Computed values

## tetragonal SrMnGe (P4/nmm), +1% [001] uniaxial strain
DFT-PBEsol results
minimum optical phonon frequency ω_min at the Γ point (imaginary modes negative): 81.89 1/cm

## tetragonal ZrVAg (P4/nmm)
PET-OMAD-S (machine-learned potential) results
minimum optical phonon frequency ω_min at the Γ point (imaginary modes negative): 64.61 1/cm

## trigonal Ta₂V₄C₃ (P3m1)
SevenNet-0 (machine-learned potential) results
minimum optical phonon frequency ω_min at the Γ point (imaginary modes negative): 47.45 1/cm

## Rb3SO4F (P-43m)
DFT-PBEsol results
minimum optical phonon frequency ω_min at the Γ point (imaginary modes negative): 22.25 1/cm
mean electronic dielectric constant ε∞: 2.266
zero-frequency electronic refractive index (directional average): 1.506
birefringence (ne − no): 0.000

## tetragonal ordered Cd₀.₄Hg₀.₄Zn₀.₂S (I-4m2), (001) biaxial strain, ε = -1%
DFT-HSE06 results
minimum optical phonon frequency ω_min at the Γ point (imaginary modes negative): 28.62 1/cm

## MnP-type NiSi, (100) biaxial strain, ε = -1%
PET-OMAD-S (machine-learned potential) results
minimum optical phonon frequency ω_min at the Γ point (imaginary modes negative): 162.0 1/cm

## orthorhombic ordered Sc₀.₂₅In₀.₅Al₀.₂₅N (Amm2), at p = 12 GPa
DFT-r2SCAN results
minimum optical phonon frequency ω_min at the Γ point (imaginary modes negative): 77.34 1/cm
directionally averaged lattice thermal conductivity κL at 300 K: 54.32 W/mK
directionally averaged lattice thermal conductivity at 300 K without isotope scattering: 54.66 W/mK

## ThNBr (P4/nmm)
PET-OMat-S (machine-learned potential) results
remark: doubtful: it relaxed to a cell whose proportions differ from the given one's by over 8%
minimum optical phonon frequency ω_min at the Γ point (imaginary modes negative): 58.42 1/cm

## tetragonal Nb₅Fe (P4/mmm)
DFT-PBEsol results
minimum optical phonon frequency ω_min at the Γ point (imaginary modes negative): 66.07 1/cm

## tetragonal SbAsO₄ (I4₁/a)
DFT (LDA) results
minimum optical phonon frequency ω_min at the Γ point (imaginary modes negative): 71.75 1/cm

## rhombohedral MgVCl₆ (R-3)
DFT-r2SCAN results
remark: doubtful: the run may have ended in a false, metastable or unconverged electronic or spin state
minimum optical phonon frequency ω_min at the Γ point (imaginary modes negative): -117.0 1/cm

## trigonal Cd₄Hg₂STe₅ (P3m1), (0001) biaxial strain, ε = -2%
PET-OMAD-S (machine-learned potential) results
minimum optical phonon frequency ω_min at the Γ point (imaginary modes negative): 14.24 1/cm

## tetragonal K₂WOCl₅ (I4mm), with the lattice vectors of Rb₂WOCl₅
DFT-r2SCAN results
minimum optical phonon frequency ω_min at the Γ point (imaginary modes negative): -43.83 1/cm

## Al3P2As (I-4m2)
DFT-PBEsol results
minimum optical phonon frequency ω_min at the Γ point (imaginary modes negative): 101.4 1/cm
mean electronic dielectric constant ε∞: 8.714
directionally averaged lattice thermal conductivity κL at 300 K: 42.60 W/mK
phonon thermal conductivity κph in the plane normal to c at 300 K: 48.04 W/mK
directionally averaged lattice thermal conductivity at 300 K without isotope scattering: 42.60 W/mK
zero-frequency electronic refractive index (directional average): 2.952

## full-Heusler TiFe₂Ge (Fm-3m), with the lattice vectors of TiFe₂Si
BEEF-vdW results
minimum optical phonon frequency ω_min at the Γ point (imaginary modes negative): 262.1 1/cm

## monoclinic Li₂CdI₄ (C2/m)
PET-OMat-S (machine-learned potential) results
minimum optical phonon frequency ω_min at the Γ point (imaginary modes negative): 27.73 1/cm

## trigonal Co₅IrNi₃ (P31m)
DFT-r2SCAN results
minimum optical phonon frequency ω_min at the Γ point (imaginary modes negative): 106.2 1/cm

## cubic NbCo₂Zn (Fm-3m), (001) biaxial strain, ε = +2.4%
N12 results
minimum optical phonon frequency ω_min at the Γ point (imaginary modes negative): 188.3 1/cm

## CrB-type ScSi, -3% [010] uniaxial strain
CHGNet 0.3.0 (machine-learned potential) results
minimum optical phonon frequency ω_min at the Γ point (imaginary modes negative): 66.98 1/cm

## tetragonal BaAl₂S₄ (I422)
optB88-vdW results
minimum optical phonon frequency ω_min at the Γ point (imaginary modes negative): 36.60 1/cm

## tetragonal VIr, shear strain of +5.4% between the [110] and [001] directions
MACE-MPA-0 (machine-learned potential) results
minimum optical phonon frequency ω_min at the Γ point (imaginary modes negative): 100.5 1/cm

## BaAg5 (F-43m)
DFT-PBEsol results
minimum optical phonon frequency ω_min at the Γ point (imaginary modes negative): 46.69 1/cm

## hexagonal TiNiGe (P-6m2), with the lattice vectors of TiIrGe
DFT-HSE06 results
minimum optical phonon frequency ω_min at the Γ point (imaginary modes negative): 121.6 1/cm

## tetragonal K₂TlTaSe₄ (I-42m)
rev-vdW-DF2 results
minimum optical phonon frequency ω_min at the Γ point (imaginary modes negative): 34.50 1/cm

## Ir4Cu3 (R3), at 20 GPa
DFT-r2SCAN results
minimum optical phonon frequency ω_min at the Γ point (imaginary modes negative): 113.3 1/cm

## tetragonal Sn₈CSi (I-4)
DFT-PBEsol results
minimum optical phonon frequency ω_min at the Γ point (imaginary modes negative): 47.96 1/cm

## LaAg3Si (I4mm)
DFT-PBEsol results
minimum optical phonon frequency ω_min at the Γ point (imaginary modes negative): 52.71 1/cm

## TiMo3Si2C6 (P3m1), +1.5% uniaxial strain along [0001]
MACE-MPA-0 (machine-learned potential) results
minimum optical phonon frequency ω_min at the Γ point (imaginary modes negative): -117.8 1/cm

## monoclinic ZnN₂F₂ (C2/m), at p = 1 GPa
r2SCAN+D3(BJ) results
minimum optical phonon frequency ω_min at the Γ point (imaginary modes negative): 69.98 1/cm

## L12 Pt3Ag (Pm-3m), +2.4% biaxial strain in the (001) plane, other dimensions held
DFT-PBEsol results
minimum optical phonon frequency ω_min at the Γ point (imaginary modes negative): 105.6 1/cm

## orthorhombic Ca₂BiSb₂ (Immm), (100) biaxial strain, ε = -1.2%
DFT-HSE06 results
minimum optical phonon frequency ω_min at the Γ point (imaginary modes negative): 52.04 1/cm

## monoclinic Ca₂FeCo₃Si₂P₂ (C2), (001) biaxial strain, ε = -2.4%
PET-MAD-S 1.6 (machine-learned potential) results
minimum optical phonon frequency ω_min at the Γ point (imaginary modes negative): 170.8 1/cm